formula; system; theory; remark; forward barrier E_a,fwd, referenced to the adsorbed reactant [eV]
CH3CH(CH3)OH* → CH3CH(CH2)OH* + H* on Rh(111) precovered with 3.0 CH2CHCH2/nm²; 1.01 nm² cell; r²SCAN+rVV10//rev-vdW-DF2; "the same calculation in rev-vdW-DF2 missed its lab check on clean surfaces' barriers; the slab's lower magnetic state isn't used"; 0.79